Computed values

| Crystal | Symmetry | Case | Theory | Remark | γ_surf [J/m2] |
|---|---|---|---|---|---|
| MgCdZnS3 | P6_3mc | (10-10)-oriented surface, 6.9 Å film | r2SCAN | - | 0.8 |
| cubic K2IrBr6 | - | (111)-oriented surface, 11.7 Å film | PBEsol | - | 0.1 |
| NaAg2TlSe2 | P-3m1 | (11-20)-oriented surface, 6.7 Å film | SevenNet-0 (machine-learned potential) | - | 0.3 |
| Pd5Au2Zn2 | C2/m | (010) surface, 6.0 Å film | HSE06 | doubtful: it includes the strain energy of another functional's geometry | 1.3 |
| Pd2Cu7 | P-31m | (11-20)-oriented surface, 4.5 Å film | r2SCAN | - | 1.7 |
| Y5SiSe5 | C2/m | (100)-oriented surface, 12.1 Å film | r2SCAN+SOC | doubtful: it includes the strain energy of another functional's geometry | 1.3 |
| Co3Cu2Al8 | Cmmm | (110)-oriented surface, 19.6 Å film | PET-OMat-S (machine-learned potential) | - | 1.3 |
| MnFe2Co2 | Fmmm | (001)-oriented surface, 9.9 Å film | r2SCAN | - | 2.3 |
| Sr4Cu2Al3 | C2/m | (110) surface, 15.5 Å film | HSEsol | doubtful: it includes the strain energy of another functional's geometry | 0.7 |
| Ta4WMo | P4/mmm | (110) surface, 9.1 Å film | HSE12s+SOC | doubtful: it includes the strain energy of another functional's geometry | 2.9 |
| WMo4Si3 | I4/mcm | (101) surface, 4.4 Å film | PBEsol | - | 2.5 |
| BaPdAgZn | R3m | (11-20)-oriented surface, 11.2 Å film | r2SCAN+D3(BJ)-ATM | - | 0.9 |
| MnAl | Pmma | (100)-oriented surface, 8.5 Å film | r2SCAN | doubtful | 1.5 |
| Y2ScIn3Se6 | C2/m | (010)-oriented surface, 6.0 Å film | LDA | doubtful: it includes the strain energy of another functional's geometry | 0.8 |
| SrCaAg | C2/m | (001) surface, 7.2 Å film | PET-OMat-S (machine-learned potential) | - | 0.4 |
| CaLaPTe | R3m | (11-20)-oriented surface, 15.1 Å film | r2SCAN | - | 0.9 |